According to r2SCAN+rVV10, C₁₁H₁₉N₃O₆ [P-1] has a shortest H–O bond length of 0.98 Å, a shortest H–N bond length of 1.05 Å, a shortest C–H bond length of 1.08 Å, a shortest C–O bond length of 1.25 Å, a shortest C–N bond length of 1.33 Å and a smallest carbon–carbon separation d_min of 1.39 Å. At the DFT-r2SCAN level, DyCo₂B₂ [I4/mmm] shows a Dy-5d N(EF) per eV per Dy atom of 0.32, a Co-3d N(EF) per eV per Co atom of 0.35 and a B-2p N(EF) per eV per B atom of 0.14. According to DFT-r2SCAN, Ni₂AuAl₃ [P4/mmm] has an ωp of 6.93 eV, a vF,rms of 9.19 ×10⁵ m/s, a resistivity–mean free path product (ρλ) of 9.58 ×10⁻¹⁶ Ω m², a smallest intraband plasma frequency of 6.75 eV, a maximum plasma energy ħω_p of 7.02 eV and a ρλ product along the best axis of 9.34 ×10⁻¹⁶ Ω m². According to r2SCAN shifted to the HSE06 gap, Rb₂TiCl₂F₄ [C2/m] has a direct absorption onset at α = 1 μm⁻¹ of 4.95 eV, a calculated absorption onset relative to the band gap of 0.04 eV, a direct absorption onset at α = 10 μm⁻¹ of 4.99 eV, an optical absorption coefficient for vertical transitions at a wavelength of 589 nm of 0.00 per μm and a photovoltaic efficiency limit of a 0.5 μm film from direct optical transitions of 0.0 %.